## Pt2AsTe [R3m]
r²SCAN+rVV10 results
bare intraband plasma frequency ħω_p: 5.99 eV
minimum Drude plasma frequency over polarization directions: 4.38 eV
lowest plasmon energy ħω_pl: 16.01 eV
−ε_1/ε_2 at 633 nm: 0.64
solar absorptivity of the opaque material: 33 %
visible light transmittance of a 10 nm film: 25 %

## CeZnN2 [R-3m]
r2SCAN meta-GGA results
effective mass of electrons: 5.30 m_0